Ge4Pd3PtZr4 (Pm) by WC (remark: doubtful: it includes the strain energy of another functional's geometry) => ZrPtGe–ZrPdGe mixing energy (Pnma endmembers as reference) -3.095 meV/atom